First-principles data

When K on Ba's site in double perovskite Ba2YSbO6 in Fm-3m (in the growth that favours it most) is calculated with r2SCAN with HSE06 band edges (remark: further charges may be stable), the formation energy (E_F = E_g/2) is -1.07 eV.